compound  space group  system  method  remark  theoretical Eg [eV]
Cs2PdS2  Cmc21, No. 36  (100) biaxial strain, ε∥ = -3.6%, ε⊥ = 0  HSE  -  2.2
LaNiAs2  P4/nmm, No. 129  -  r2SCAN+SOC  -  0.0
antiperovskite Y3TlC  Pm-3m, No. 221  -  WC  -  0.0
SiSeS  Pm, No. 6  -  rev-vdW-DF2  doubtful: it relaxed to a cell whose proportions differ from the given one's by over 8%  1.9